Computed values

At the PBEsol level, diffusion of the Si self-interstitial along the coincidence interface of Pnma NiSi(010) with Ta-terminated WC-type TaN(0001) (5:19 supercell match, relative rotation 7.4°, with the strain (3.5% and -3%) applied to TaN) (remark: the same calculation in r2SCAN missed its lab check; an idealized interface; may depend on the cell's width; the defect's lowest form includes an antisite, and might come apart) shows a segregation energy relative to the same defect in bulk NiSi (negative = favourable) of -2.62 eV.